According to r2SCAN+rVV10, Au_6 on bare CoSi₂(111) terminated by a Si-Co-Si trilayer (lowest heaped or upright form) (remark: the heaped form may be barely stable, or a saddle) has a shortest Au-Au bond length in the cluster of 2.73 angstrom, a shortest interatomic distance to Si in the surface of 2.43 angstrom, a net atomic charge summed over the cluster, Bader method of -1.71 e, a total Hirshfeld spin moment of the cluster of 0.0 Bohr magnetons and a metal–support adhesion energy of the whole cluster, with the free cluster held in its adsorbed shape (positive if bound) of 11.63 eV.